Calculated properties

K2H2MnOF5 [P21/m]
functional: vdW-DF2
remark: not the ground state
calculated highest occupied to lowest unoccupied eigenvalue gap: 0.302 eV